First-principles data

Calculations on polar orthorhombic (Pca21) HfO2 ((011) film at -3% biaxial strain, uniform polarization reversal with oxygen crossing the cation planes, through Pbcm) with r2SCAN+rVV10 yield a VTS per cation of 31.56 Å³ and a calculated electronic band gap (at the transition state) of 5.00 eV.
Calculations on an unsupported (101) nanosheet comprising 8 cationic layers of orthorhombic Pca21-ZrO2 (polar axis c, with 5 H2O taken up on each face per 37 Å² cell) with r2SCAN+rVV10 (remark: not checked against measurements) yield an E_rel of the parent crystal (reference: bulk monoclinic P21/c) of 34.8 meV per cation.
Calculations on a Si atom (bonded to 1 H at 1.48 Å, 1 O at 1.66 Å and 2 Si at 2.31 to 2.33 Å; 0.6 Å into the Si from the Si/SiO2 interface at the channel's upper face) in a stack of Hf0.5Zr0.5O2/SiO2 on Si(001) with HSE06 ΔSCF (remark: atoms' shifts narrowly missed their lab check; one small model of the interface; the frozen core made Si's shifts 12% too large in test molecules) yield a Si 2p chemical shift from the average binding energy in the bulk-like region of the elemental Si of 0.94 eV.
With r2SCAN+rVV10, we obtain for the reaction [C5H7O2]* + MoCl5 → Cl* + [C5H7O2]MoCl4* at a full inhibitor layer of acetylacetone (enol) (bound by Hacac + OH* → C5H7O2* + H2O; 3.1 per nm²) on OH-terminated amorphous Ta2O5 (4.7 OH nm⁻²) (1.27 nm² cell) (remark: an unconfirmed saddle; one patch of a glass that a learned potential made; the slab has a lower form) a reacting Mo···O separation at the transition state of 2.89 Å, a reacting Cl···Ta separation at the transition state of 3.00 Å, a reacting Mo···Cl separation at the transition state of 2.35 Å and a reacting O···Ta separation at the transition state of 2.13 Å.
With GGA-PBEsol, we obtain for the Ruddlesden-Popper phase Sr5Ti4O13 ((001) film at -0.5% biaxial strain, space group Ccce, the ideal Ruddlesden-Popper cell's axes a ≤ b) (remark: not checked against measurements) a lattice parameter a of 3.866 Å, a b of 3.866 Å, a c lattice parameter of 35.953 Å, a formula unit volume Vfu of 268.73 Å³ and an average cation–anion–cation bond angle between linked octahedra of 174.6 °.
Calculations on an individual Ti adatom on the (0001) face of titanium (unreacted with the surface) with GGA-PBEsol (remark: the same calculation in r2SCAN+rVV10 missed its lab check; the program warned about an electronic state; the slab's magnetism may be an artefact) yield a single-atom adsorption strength relative to the gas-phase atom (higher = more strongly bound) of 5.09 eV.
Calculations on an isolated pair of neutral Kr and I atoms (lowest electronic state found, relative to the separate atoms) with scalar-relativistic Hartree-Fock (remark: not checked against measurements) yield an interaction energy at a separation of 2.2 Å of 5.116 eV, an interaction energy at a separation of 2.4 Å of 2.829 eV, an interaction energy at a separation of 2.6 Å of 1.574 eV, an interaction energy at a separation of 2.8 Å of 0.879 eV, an interaction energy at a separation of 3 Å of 0.490 eV and an interaction energy at a separation of 3.25 Å of 0.234 eV.
With PBEsol on r2SCAN+rVV10 geometries, we obtain for a vacancy of O at the 180° domain wall on (100) in polar orthorhombic (Pca21) Hf0.5Zr0.5O2 (with the tetragonal pattern reversed and the polar layers in register, cations ordered in planes that alternate along c, charge +2, defect at (0.25, 0.75, 0.25) of the non-polar parent's cell, 3-fold O site, one defect per 51 Å² of wall) (remark: not checked against measurements; the wall slides freely from some places; the wall is held partway through a step, so it depends on the defects' spacing; uncorrected for its images' field, which can attract the wall) a binding energy between defect and domain wall, Eb > 0 for attraction of 1.027 eV.
With ωB97X-D3(BJ), we obtain for the formation of RuH(CH2CHCHCH2)Cl(CO)2 from Ru(CH2CHCHCH2)(CO)2 and HCl by gas-phase oxidative addition (remark: a species has a lower, rearranged form; the path may end in a higher isomer of the product) a r(Cl···H) in the product (cleaved bond) of 4.00 Å, a residual Cl···H Mayer bond order in the product after cleavage of that bond of 0.03, a distance between the newly bonded Ru and Cl atoms in the product of 2.46 Å, a Mayer bond order (MBO) of the newly formed Ru–Cl bond in the product of 0.81, a distance between the newly bonded Ru and H atoms in the product of 1.59 Å and a Mayer bond order (MBO) of the newly formed Ru–H bond in the product of 0.79.
Calculations on a 5-layer stack of WSe2 in AbA CaC BcB AbA BaB stacking (sites lettered from the bottom, anions in capitals) with r2SCAN+rVV10 yield a vdW gap d_vdW between layers 1 and 2 from the bottom (atomic plane to atomic plane) of 3.280 Å, a vdW gap d_vdW between layers 2 and 3 from the bottom (atomic plane to atomic plane) of 3.271 Å, a vdW gap d_vdW between layers 3 and 4 from the bottom (atomic plane to atomic plane) of 3.273 Å and a vdW gap d_vdW between layers 4 and 5 from the bottom (atomic plane to atomic plane) of 3.267 Å.
Calculations on adsorbed atomic F on the (111) surface of Cu (space group Fm-3m) (unreconstructed, with the B step (close-packed, with a triangular microfacet), on the vicinal (332) surface with terraces 11.7 Å wide, one F per 7.6 Å of step, with F in the terrace's middle, in an hcp hollow, bonded to 3 Cu of the terrace) with r2SCAN+rVV10 on rescaled PBEsol geometries (remark: not checked against measurements) yield an energy relative to the most stable terrace site of 0.05 eV.
Calculations on polar orthorhombic (Pca21) Hf0.5Zr0.5O2 with Ca on 3.12% of the cation sites and compensating vacancies on 1.56% of the O sites ((111) film at +2% biaxial strain, one quasi-random Zr16Hf15CaO63 cell, lowest unconstrained path found for polarization reversal in 32 formula units) with r2SCAN+rVV10 yield a VTS per cation of 34.05 Å³ and a calculated electronic band gap (at the transition state) of 4.41 eV.
With harmonic transition-state theory on optB88-vdW//rev-vdW-DF2, we obtain for the reaction Al(hfac)* → Al* + hfac* on Rh(211) (hfac: hexafluoroacetylacetonate) (remark: the same calculation in rev-vdW-DF2 missed its lab check on barriers; a much lower path may exist) a log10 of the forward rate constant in s⁻¹ at 200 °C of -3.8, a log10 of the forward rate constant in s⁻¹ at 300 °C of -0.7, a log10 of the forward rate constant in s⁻¹ at 400 °C of 1.5 and a log10(k_rev/s⁻¹) at 300 °C, per site at unit coverages of 9.4.
Calculations on gaseous Y(MeCp) (name: (methylcyclopentadienyl)yttrium) with r2SCAN-D4//ωB97X-D3(BJ) (remark: not checked against measurements; a ground state's spin is unsure) yield a vertical ionization energy of 5.07 eV, an adiabatic ionisation energy of 5.01 eV, a vertical EA of 0.81 eV and an EA_adiab of 0.89 eV.
With r²SCAN, we obtain for a Ti atom (bonded to 5 N at 2.05 to 2.15 Å and 1 O at 2.16 Å; bonded to the added O; in the electrode's outer plane) at interstitial O (2.1 Å into the monoclinic HfO2(010) from the electrode's outer plane) in a stack of m-phase HfO2(010) film between TiN(001) contacts (remark: one small model of the interface; the stack has a lower, rebuilt form; includes a wider rearrangement of the stack; atoms move off their sites) a ground-state Bader charge of Ti of 1.88 e.
Calculations on a Zn atom (bonded to 4 O; 2.61 Å from the defect) at an O vacancy holding one H (charge +1; as H on metal; the missing O was bonded to 1 In and 4 Zn; nearest metals Zn at 1.8 Å, Zn at 2.2 Å, In at 2.2 Å, Zn at 2.6 Å and Zn at 2.7 Å) in amorphous In-Zn-O with In:Zn = 1:5 with HSE06 on r2SCAN geometries (remark: such values missed their lab check; a learned potential made the glass) yield an electric quadrupole interaction constant C_Q(⁶⁷Zn) of 31.6 MHz.
With DD-PBE0, we obtain for interstitial Cl in amorphous In-Ga-Zn-O with an In:Ga:Zn atomic ratio of 2:2:1 (Fermi level at the conduction band minimum, against ½Cl2) (remark: a learned potential made the glass; not checked against measurements) a site-to-site standard deviation of the formation energy in charge state -1 of 0.55 eV.
With r2SCAN ΔSCF, we obtain for a metal with a share of the trapped electrons at interstitial H (charge -1; with two electrons trapped on metals) in amorphous In-Zn-O with In:Zn = 1:1 (remark: not checked against measurements; a learned potential made the glass; some sites may ionize in a larger cell; most sites include a lasting rearrangement of the glass; most sites are probably less stable than at charge +1) a 1σ spread of the Zn 2p core-level binding-energy shift over 6 sites where that atom is Zn of 0.23 eV.
Calculations on tricarbonyl(trimethylenemethane)ruthenium adsorbed on a full inhibitor layer of CF3COOH (bound by CF3COOH + NH2* → C2O2F3* + NH3; 3.4 per nm²), less one molecule per cell, on amorphous Si3N4 with 4.3×10¹⁴ cm⁻² NH2 and 4.3×10¹⁴ cm⁻² NH (1.16 nm² cell) with HSE06-D3(BJ)//r2SCAN+rVV10 (remark: not checked against measurements; one patch of a glass that a learned potential made; the slab has a lower form) yield a molecular ΔE_ads (negative for binding) of -0.66 eV.
Calculations on the recoil ejection of SiCl from the surface of Si(100)-(2×1), with one Cl on each dimer atom (kick along the outward normal to the group SiCl as a whole, which has 3 Si-Si bonds to the surface and whose Si lies 1.94 Å below the highest atom, 1.18 nm² cell at 0 K, one trajectory after a recoil of 9.525 eV) with r2SCAN molecular dynamics yield a potential energy gain after 9.72 fs of 0.94 eV, a potential energy gain after 20.2 fs of 2.77 eV, a potential energy gain after 33.86 fs of 4.80 eV, a potential energy gain after 50.64 fs of 6.03 eV, a potential energy gain after 69.3 fs of 6.54 eV and a potential energy gain after 91.64 fs of 6.56 eV.
Calculations on an interstitial O2 molecule in amorphous In-Zn oxide (In:Zn = 5:1) (Fermi level at the conduction band minimum, against O2 gas) with r²SCAN (remark: a learned potential made the glass; not checked against measurements, and a related check on crystals missed; without dispersion) yield a formation energy SD over void-adjacent sites (net charge 0) of 0.26 eV, a formation energy SD over void-adjacent sites (net charge -1) of 0.34 eV and a formation energy SD over void-adjacent sites (net charge -2) of 0.34 eV.
Calculations on gaseous InMe2(SiMe3) (name: dimethyl(trimethylsilyl)indium) with PBE0-D3(BJ)//ωB97X-D3(BJ) (remark: not checked against measurements) yield a vertical ionization energy of 7.86 eV, an adiabatic ionisation energy of 7.04 eV, an EA_adiab of 0.46 eV and a vertical detachment energy of the anion of 1.10 eV.
Calculations on the isolated neutral Cr–Te diatomic system (lowest electronic state found, relative to the separate atoms) with scalar-relativistic Hartree-Fock (remark: not checked against measurements) yield an interaction energy at a separation of 1.3 Å of 51.73 eV, an interaction energy at a separation of 1.4 Å of 34.74 eV, an interaction energy at a separation of 1.5 Å of 23.61 eV, an interaction energy at a separation of 1.6 Å of 16.14 eV, an interaction energy at a separation of 1.8 Å of 7.233 eV and an interaction energy at a separation of 2 Å of 2.624 eV.
With r2SCAN on r2SCAN+rVV10 geometries, we obtain for a free-standing (-111) film of 6 cation layers cut from monoclinic (P21/c) HfO2 (bare, doped with 2 Lu for Hf and 1 O vacancy per 44 Å² cell, dopants in the middle layers) (remark: not checked against measurements) a solution energy (taking up bixbyite Lu2O3 and giving off monoclinic HfO2) of 0.748 eV per Lu and a magnitude of the dopant-induced change in the vacuum potential step across the slab of 0.11 eV.
With PBE0-D3(BJ)//ωB97X-D3(BJ), we obtain for the gas-phase dissociation Hguan → guan + H (parent molecule: N,N'-diisopropyl-N'',N''-dimethylguanidine, guan: the neutral radical of the N,N'-diisopropyl-2-dimethylamidoguanidinato ligand) (remark: not checked against measurements) a bond dissociation energy at 0 K of 3.98 eV.
With r2SCAN+rVV10, we obtain for the reaction MoF6 → MoF5* + F* on bare amorphous Al2O3 substrate (1.11 nm² cell) (remark: one patch of a glass that a learned potential made) a bond distance of the new Mo-O bond in the final state of 1.80 Å and a bond distance of the new F-Al bond in the final state of 1.65 Å.
Calculations on a 5-layer stack of BN in Ab Ca Ab Ca Ac stacking (sites lettered from the bottom, anions in capitals) with DFT-LDA (remark: not checked against measurements) yield a valence band edge referenced to the upper vacuum level of -6.134 eV and an energy of the conduction band bottom with the top-side vacuum level set to zero of -1.962 eV.
With ωB97M-V/SMD//B3LYP-D4, we obtain for the aqueous cleavage of the Hf-O bond of Hf(OH)3-OZr(OH)3 (a cluster model of doped or mixed HfO2) by H2O2 (keeping its O-O bond) (3 further explicit waters, etchant at 1 mol/L, a path on which the metal first binds the new group) (remark: this method missed its lab check; includes the metal's uptake of water; the metal may hold too few waters; forms with a further bridge, which can be much lower, were left out) an electronic energy of the pre-reaction complex with respect to the separated reactants of -114.1 kJ mol⁻¹, an electronic energy change from the separated reactants to the first transition state (forming the Hf-O bond) of -105.8 kJ mol⁻¹, a ΔE_elec(separated reactants → IM1, bond unbroken, new metal-bound group other than H2O) of -136.5 kJ mol⁻¹, an electronic energy of TS2 (H transfer) relative to the separated reactants of -128.9 kJ mol⁻¹, an electronic energy change from separated reactants to the second intermediate, in which the metal has gained a ligand other than water and the bond is still intact of -161.5 kJ mol⁻¹ and an electronic energy of the third transition state relative to the separated reactants (Hf-O forms and 2 H transfers) of -122.0 kJ/mol.
With r²SCAN, we obtain for fluorine interstitial (F_i) in amorphous In-Zn oxide with In:Zn = 2:1 (at a site where it rests at charge -1 as a fluoride ion, with F bonded to In at 2.08 Å, In at 2.12 Å, Fermi level at the conduction band minimum, against ½F2) (remark: a learned potential made the glass; not checked against measurements; one site in one model) an energy required to form the defect in charge state -1 of -3.26 eV.
With ωB97M-V/SMD//B3LYP-D4 with 12 explicit outer waters, we obtain for aqueous [MoO(H2O2)(O2)2(H2O)] (roughly pentagonal bipyramidal, singlet, ligand bound by 4 O and 1 OH, protonated at O and coordinated O; ligand, in any protonation state: peroxide) a sum of IAO charges on the outer-shell water molecules of 0.22 e.
Calculations on the reaction 3 MoH2Cp2(g) + 2 Si2Cl6(g) → Mo3Si(s) + 3 SiCl4(g) + 6 CpH(g) with ωB97M-V with measured sublimation enthalpies and rev-vdW-DF2's formation energy of the solid (remark: this method missed its lab check) yield a reaction enthalpy ΔH at T = 298 K of -2.81 eV.
With r²SCAN, we obtain for interstitial Ru in 4H-SiC (space group P63mc) (4H polytype, charge -2, atom: Ru with 4 C at 2.09 to 2.11 Å and 6 Si at 2.26 to 2.28 Å, part of the defect) a ground-state Bader charge of Ru of -1.21 e.